DFT results

GAM run on CsInBr3 (10-10) (R-3), 4.7 Å thick film finished: calculated direct gap E_g,dir = 1.806 eV
HSE06 run on PtNi2Cu3Al6 (I4mm) finished: elastic modulus C33 = 193.0 GPa, elastic modulus C44 = 101.8 GPa, VRH Poisson's ratio = 0.305
PBEsol run on MnPd14Au (P4/mmm), Ni substitutional on Pd (site 3 of 5), 1 in every 28 substituted finished: DOS within ~0.4 eV of E_F = 1.421 states/eV per atom, degree of spin polarisation around E_F = -2.53 %, total spin magnetic moment of the cell = 12.74 μ_B, maximum local spin moment = 3.975 μ_B
HSE06 run on Ti5Fe4Ga (P4/mmm), (101) surface, 11.5 Å film finished: calculated band gap = 0.00 eV
OFR2 run on Ni7In3 (C2/m) (remark: doubtful: it includes the strain energy of another functional's geometry) finished: formation energy from the elements = -0.07 eV/atom
HSEsol+SOC run on Zr2ZnGa3 (R-3m), neutral Zr vacancy, 24-atom cell finished: DOS within ~0.4 eV of E_F = 0.340 states/eV per atom
SevenNet-0 (machine-learned potential) run on Hf5ZrMnZn5 (Imm2) finished: aggregate shear-wave velocity V_S = 1.081 km/s, Debye temperature from elastic wave velocities = 140.3 K
HSE06 run on WTi2SnS8 (C2/m), neutral Sn-on-Ti antisite, 36-atom cell finished: DOS within ~0.4 eV of E_F = 0.234 states/eV per atom
PBEsol run on WMo2Co2 (110) (I4mm), 4.4 Å thick film finished: magnetic moment per atom = 0.00 μB/atom
HSE06 run on SnTe (P-3m1), neutral F interstitial, in the tellurium-rich limit, using a cell of 36 atoms (remark: doubtful: it includes the strain energy of another functional's geometry) finished: energy of formation = -2.76 eV
PBEsol+D3 run on InSbSeTe2, sheet (remark: doubtful) finished: valence band maximum below the vacuum level = 5.33 eV
HSE06 run on La8AuZn2 (010) (C2/m), 7.8 Å thick film (remark: doubtful: it includes the strain energy of another functional's geometry) finished: γ_surf = 0.81 J/m²
PET-MAD-S 1.6 (machine-learned potential) run on body-centered tetragonal In, Bi at a substitutional site, 1 in every 32 substituted finished: ΔE_sub = 0.19 eV
mBEEF run on Hf3Zr3VBi2 (P31m), Ta substitutional on Zr, 1 in every 9 substituted (remark: doubtful: the cells may differ in a second way, such as a distortion that only some of them made, so their differences needn't come from the stated change) finished: DOS within ~0.4 eV of E_F = 0.783 states/eV per atom
PBEsol+D3(BJ) run on Ga5AlN6 (Pm), neutral N vacancy (site 6 of 6), 24-atom cell, from the pure elements (remark: doubtful: it includes the strain energy of another functional's geometry) finished: energy of formation = 4.00 eV
r²SCAN+D3(BJ) run on ordered In0.5Ga0.5Te (P-3m1), 2D slab, layer count 1 finished: cleavage energy E_cl = 0.24 J/m²